Simulation summary

| Crystal | Case | Functional | Shortest distance from the central zirconium atom to a ligand carbon atom [Å] | Maximum Zr–C distance (central atom to ligand) [Å] | Zr–Br distance (center to ligand) [Å] | Smallest Br–Zr–Br bond angle [°] | ∠(Br–Zr–Br)_max [°] | ∠(Br–Zr–Cp)_min [°] |
|---|---|---|---|---|---|---|---|---|
| gaseous ZrCpBr3 | name: tribromo(cyclopentadienyl)zirconium | ωB97X-D3(BJ) | 2.466 | 2.478 | 2.493 | 105 | 106 | 113 |